Formula; Case; Functional; Remark; Result
5-layer stack of MoS2 in AbA CaC BcB CbC BaB stacking; atomic planes listed from the bottom, A/B/C for anions and a/b/c for cations; DFT-LDA; "not checked against measurements; the LDA lacks long-range dispersion"; interlayer binding energy Eb per interface 12.65 meV/Å^2
parallel WSe2 bilayer whose stacking order changes from AbA BcB to AbA CaC as one layer slides over the other; strain: +2% biaxial, stacking order: bottom → top, anions: uppercase; optB86b-vdW; "not checked against measurements; sensitive to the choice of valence shells"; "Eb 24.32 meV/Å^2; energy barrier to lateral sliding of the layers 17.30 meV per unit cell; activation energy per unit area for layer sliding 1.767 meV/Å^2; max. interlayer shear stress 461 MPa"
4-layer MoSe2 slab with an AbA-CaC-AcA-CbC stacking sequence; atomic planes listed from the bottom, A/B/C for anions and a/b/c for cations; r2SCAN+rVV10; not checked against measurements; "interlayer binding energy Eb per interface 21.84 meV/Å^2; change in electrostatic potential from the bottom vacuum to the top vacuum 0.0 mV; 2D sheet polarization normal to the plane (positive toward the top) 0.000 pC/m"
4L-WS2 with the stacking sequence AbA-CaC-AbA-BaB; atomic planes listed from the bottom, A/B/C for anions and a/b/c for cations; DFT-LDA; "not checked against measurements; the LDA lacks long-range dispersion"; interlayer binding energy Eb per interface 12.29 meV/Å^2
a bilayer of WSSe (S-W-Se from the bottom) on WSe2 sliding from AbA BcB to AbA CaC stacking; sites lettered from the bottom, anions in capitals, strained to a common lattice; optB86b-vdW; "not checked against measurements; sensitive to the choice of valence shells"; "interlayer binding energy (in AbA BcB stacking) 25.22 meV/Å²; sliding barrier (out of AbA BcB stacking) 19.55 meV per unit cell; sliding barrier per area (out of AbA BcB stacking) 2.121 meV/Å²; activation energy for sliding away from AbA CaC stacking 12.56 meV per unit cell; peak interlayer shear stress (out of AbA BcB stacking) 543 MPa"
a 5-layer stack of H-MoTe2 in AbA BcB CaC AbA BcB stacking; sites lettered from the bottom, anions in capitals; DFT-LDA; "not checked against measurements; the LDA lacks long-range dispersion"; interlayer binding energy Eb per interface 13.65 meV/Å^2
an antiparallel bilayer of PtSe2 on SnS2 sliding from AbC AcB to AbC BaC stacking; sites lettered from the bottom, anions in capitals, strained to a common lattice; rev-vdW-DF2; "not checked against measurements; sensitive to the choice of valence shells"; "interlayer binding energy (in AbC AcB stacking) 18.63 meV/Å²; sliding barrier (out of AbC AcB stacking) 25.11 meV per unit cell; sliding barrier per area (out of AbC AcB stacking) 2.124 meV/Å²; sliding barrier (out of AbC BaC stacking) 12.98 meV per unit cell; peak interlayer shear stress (out of AbC AcB stacking) 433 MPa"
5-layer stack of BN in Ab Bc Cb Ba Ab stacking; atomic planes listed from the bottom, A/B/C for anions and a/b/c for cations; DFT-LDA; "not checked against measurements; the LDA lacks long-range dispersion"; interlayer binding energy Eb per interface 10.14 meV/Å^2